the reaction CF2O* → CF2* + O* on Rh(111) / rev-vdW-DF2 / O-C separation at the saddle point for the dissociating bond: 2.05 Å / abs(ν_imag) at the TS, rigid slab: 437 cm⁻¹ / net charge on the adsorbate at the saddle point (Bader partitioning): -0.73 e / ZPE correction to the forward barrier: -0.05 eV
CO2* dissociation to CO* + O* at the (111) surface of iridium / rev-vdW-DF2 / O-C separation at the saddle point for the dissociating bond: 1.76 Å / abs(ν_imag) at the TS, rigid slab: 382 cm⁻¹ / net charge on the adsorbate at the saddle point (Bader partitioning): -0.71 e / ZPE correction to the forward barrier: -0.06 eV